Relaxed structures from a DFT study of the aqueous cleavage of the W-O bond of WO2(OH)-OWO2OH (a cluster model of WO3) by H3PO4; 4 further explicit waters

They can include metastable forms and fragments. Learned potentials proposed many of the starting structures.

The products' complex (13 H, 15 O, 1 P and 2 W atoms, singlet), relaxed in B3LYP-D4 in a continuum of water:
31
pbc="F F F"
O 1.42 1.808 0.412
W 2.759 0.667 0.678
O 2.81 -0.476 -0.662
O 4.426 1.571 0.73
O 2.448 -0.193 2.179
W -1.14 -0.677 1.584
O -2.774 -0.594 2.115
O -0.818 -2.391 1.447
O -0.051 -0.27 3.062
O -0.945 -0.396 -0.335
P -0.983 0.272 -1.736
O -2.448 0.747 -2.026
O -0.117 1.574 -1.658
O -0.544 -0.677 -2.799
O -1.093 1.598 1.485
O -3.084 2.518 -0.177
O 1.443 -2.142 -2.062
O 0.568 -3.842 -0.388
H 4.674 2.1 1.508
H 0.933 -0.282 2.875
H -0.046 -4.477 -0.788
H -2.778 1.44 -1.375
H 0.52 1.666 -0.874
H -0.202 1.885 1.172
H -1.763 2.004 0.881
H -3.035 3.445 -0.465
H -3.956 2.423 0.241
H 1.071 -2.848 -1.4
H 2.013 -1.497 -1.517
H 0.044 -3.359 0.298
H 0.65 -1.595 -2.405

An intermediate (13 H, 15 O, 1 P and 2 W atoms, singlet), relaxed in B3LYP-D4 in a continuum of water:
31
pbc="F F F"
O 1.679 2.454 -0.069
W 2.49 1.062 0.622
O 3.083 0.056 -0.681
O 3.886 1.676 1.732
O 1.274 0.12 1.556
W -0.663 -0.779 1.482
O -2.396 -0.962 1.48
O -0.061 -2.392 1.206
O -0.505 -0.654 3.395
O -0.508 -0.242 -0.447
P -0.899 0.56 -1.699
O -2.455 0.548 -1.89
O -0.565 2.08 -1.44
O -0.24 0.008 -2.924
O -1.132 1.511 1.663
O -3.577 1.255 0.365
O 1.818 -1.411 -2.442
O 1.032 -3.417 -1.091
H 4.688 1.141 1.868
H 0.39 -0.595 3.764
H 0.615 -3.091 -0.257
H -2.975 0.863 -1.083
H 0.3 2.261 -0.97
H -0.458 2.088 1.267
H -1.979 1.729 1.214
H -4.484 1.583 0.466
H -3.522 0.403 0.849
H 0.985 -0.848 -2.678
H 1.487 -2.237 -1.91
H 0.337 -3.914 -1.551
H 2.356 -0.853 -1.798

An intermediate (13 H, 15 O, 1 P and 2 W atoms, singlet), relaxed in B3LYP-D4 in a continuum of water:
31
pbc="F F F"
O -3.131 -2.274 1.081
W -1.291 -2.339 0.5
O -0.445 -2.383 2.029
O -1.317 -3.992 -0.019
O 0.187 -1.684 -0.575
W 1.387 -0.551 -1.445
O 1.523 -1.305 -3.007
O 2.877 -0.922 -0.648
O 2.268 1.23 -2.319
O 2.399 2.86 -0.282
P 1.417 2.167 0.601
O 0.742 0.954 -0.075
O 0.268 3.205 0.966
O 2.059 1.682 1.941
O -2.29 -1.59 -1.438
O -0.567 0.411 -2.372
O -1.571 -0.04 0.846
O 1.131 -0.387 3.139
H -0.556 0.517 -3.338
H 1.805 1.592 -3.093
H -3.211 -1.3 -1.339
H 0.652 -0.139 3.944
H -0.394 2.891 1.608
H -1.803 -0.847 -1.862
H -3.499 -1.439 1.411
H 2.399 1.983 -1.658
H -0.809 1.278 -2.002
H -0.759 0.441 0.547
H -1.676 0.183 1.784
H 0.56 -1.057 2.692
H 1.646 0.852 2.383

An intermediate (13 H, 15 O, 1 P and 2 W atoms, singlet), relaxed in B3LYP-D4 in a continuum of water:
31
pbc="F F F"
O 0.641 0.742 -3.167
W 0.815 -0.82 -2.357
O 1.674 -1.859 -3.45
O -0.782 -1.56 -2.1
O 1.908 -0.752 -0.727
W 1.499 0.558 1.098
O 0.805 1.368 2.456
O 3.074 0.068 1.627
O 2.041 2.089 0.012
O -1.78 2.436 -0.868
P -1.651 1.111 -0.18
O -2.507 -0.026 -0.862
O -2.218 1.259 1.275
O -0.199 0.589 -0.164
O -0.17 -3.18 0.144
O -1.746 -0.759 2.932
O 0.583 -1.252 1.72
O 0.494 2.964 -1.881
H 1.128 2.723 -1.12
H 2.987 2.173 -0.188
H -1.693 -0.473 3.859
H -1.94 -0.671 -1.393
H 2.757 -1.227 -0.716
H -0.904 -3.647 0.573
H -0.555 -2.76 -0.654
H -2.098 0.475 1.888
H -2.373 -1.501 2.921
H -0.259 -1.1 2.235
H 0.359 -1.99 1.059
H -0.454 2.868 -1.479
H 0.564 2.154 -2.495

An intermediate (13 H, 15 O, 1 P and 2 W atoms, singlet), relaxed in B3LYP-D4 in a continuum of water:
31
pbc="F F F"
O -1.688 1.653 2.236
W -0.068 1.714 1.614
O 0.942 1.39 2.979
O 0.249 3.606 1.468
O -0.12 -0.136 0.853
W -1.742 -1.426 -0.038
O -2.55 -0.037 -0.722
O -2.692 -2.769 -0.568
O -2.398 -1.331 1.758
O 1.061 -1.364 -3.56
P 0.727 -0.647 -2.194
O 0.036 0.7 -2.633
O -0.31 -1.526 -1.464
O 2 -0.421 -1.45
O 1.768 1.712 0.231
O -0.29 -3.009 0.81
O 2.052 -1.713 0.915
O -1.004 2.059 -0.541
H -0.371 4.183 0.996
H -2.232 -0.489 2.221
H 0.294 -1.623 -4.102
H -0.258 1.291 -1.887
H 2.814 -1.614 1.505
H 1.884 2.526 -0.284
H 1.898 0.955 -0.399
H -0.568 -3.374 1.665
H 0.649 -2.712 0.925
H 2.302 -1.346 0.034
H 0.729 -0.63 0.992
H -1.772 1.428 -0.625
H -1.343 2.948 -0.734

An intermediate (13 H, 15 O, 1 P and 2 W atoms, singlet), relaxed in B3LYP-D4 in a continuum of water:
31
pbc="F F F"
O -4.105 0.308 -1.493
W -2.608 0.168 -0.63
O -2.365 -1.52 -0.186
O -2.737 1.216 0.898
O -1.24 0.715 -1.719
W 0.547 1.26 -2.389
O 0.091 2.65 -3.309
O 0.685 -0.011 -3.561
O 2.397 1.717 -2.131
O 1.122 -0.38 -0.768
P 1.722 -0.369 0.726
O 1.389 -1.69 1.365
O 3.296 -0.216 0.529
O 1.263 0.889 1.408
O -1.003 -1.899 2.075
O 0.311 2.504 -0.449
O -1.026 0.611 2.779
O -0.061 -2.5 -1.456
H -2.11 1.048 1.676
H 3.009 1.036 -1.808
H 0.679 -1.283 -1.048
H 0.006 -1.893 1.772
H 3.732 -0.987 0.126
H -1.546 -1.853 1.232
H -1.115 -0.989 2.503
H 0.86 3.304 -0.486
H 0.639 1.993 0.346
H -0.132 0.808 2.385
H -1.047 0.988 3.673
H -0.943 -2.341 -1.054
H 0.29 -3.285 -1.006

An intermediate (13 H, 15 O, 1 P and 2 W atoms, singlet), relaxed in B3LYP-D4 in a continuum of water:
31
pbc="F F F"
O -1.919 -2.785 -0.664
W -1.522 -1.399 0.286
O -0.762 -2.063 1.726
O -1.259 -0.386 -3.637
O 0.087 -0.815 -0.57
W 1.604 0.15 -1.164
O 1.519 -0.053 -2.882
O 2.828 -1.005 -0.649
O 2.639 1.768 -1.069
O 1.462 0.722 1.317
P 2.169 0.008 2.568
O 2.693 0.928 3.594
O 1.088 -0.946 3.185
O 3.307 -0.834 1.894
O -3.301 -1.037 0.938
O -2.221 0.131 -1.267
O -0.007 1.762 -1.068
O -1.154 0.732 1.472
H -1.403 -1.3 -3.929
H 2.785 2.181 -0.203
H 0.472 0.862 1.438
H 3.179 -1.02 0.908
H 0.419 -1.4 2.577
H -0.293 -0.314 -3.492
H -3.467 -0.289 1.532
H -1.929 -0.103 -2.209
H -3.174 0.314 -1.283
H 0.117 2.538 -1.638
H -0.927 1.436 -1.182
H -1.576 1.515 1.078
H -1.457 0.7 2.396

The products' complex (13 H, 15 O, 1 P and 2 W atoms, singlet), relaxed in B3LYP-D4 in a continuum of water:
31
pbc="F F F"
O -3.496 2.298 -1.102
W -2.767 0.76 -0.771
O -1.284 1.423 0.34
O -4.245 -0.428 -1.081
O -1.862 0.401 -2.223
W 1.855 -1.648 0.604
O 0.312 -1.6 1.42
O 1.881 -3.189 -0.174
O 3.051 -2.064 2.035
O 1.252 -0.565 -0.951
P 1.514 0.777 -1.695
O 0.607 0.758 -2.974
O 1.004 1.916 -0.729
O 2.945 0.977 -2.04
O 3.828 -1.027 -0.398
O 2.228 0.499 1.491
O -2.095 -1.136 0.325
O -3.84 0.846 1.301
H -4.99 -0.426 -0.459
H 3.148 -1.449 2.78
H -3.591 0.119 1.896
H -0.373 0.623 -2.775
H 0.077 1.757 -0.329
H 4.55 -0.807 0.213
H 3.743 -0.268 -1.032
H 3.164 0.743 1.589
H 1.815 1.238 1.002
H -1.193 -1.29 0.708
H -2.428 -1.984 -0.008
H -3.676 1.665 1.8
H -1.135 1.08 1.235

The reactants' complex (13 H, 15 O, 1 P and 2 W atoms, singlet), relaxed in B3LYP-D4 in a continuum of water:
31
pbc="F F F"
O 2.631 -0.065 -0.45
W 1.391 -0.622 1.387
O 0.476 -1.397 2.654
O 1.444 1.076 1.835
O -0.014 -0.456 0.101
W -1.579 -1.084 -0.766
O -0.961 -2.647 -1.24
O 1.535 -2.6 0.179
O -3.481 -1.396 -0.775
O -0.1 2.568 0.31
P 0.361 2.789 -1.185
O 0.346 4.352 -1.429
O -0.841 2.394 -2.095
O 1.662 2.143 -1.485
O -2.311 0.785 0.415
O 3.127 -1.25 1.946
O -1.497 -0.127 -2.236
O -1.947 -1.89 1.388
H 3.894 -1.059 1.383
H -3.961 -1.654 0.027
H 2.678 -0.753 -1.132
H 1.048 4.844 -0.967
H -1.08 1.412 -2.155
H 1.809 -3.39 0.672
H -1.636 1.496 0.449
H 2.265 0.757 -0.892
H 0.721 -2.837 -0.319
H -3.125 1.19 0.075
H 0.539 2.06 0.904
H -1.164 -1.822 1.983
H -2.231 -2.818 1.419
